Simulation summary

Y2CoCu3Ga4 (space group P-4m2) by r²SCAN -> compression modulus 104 GPa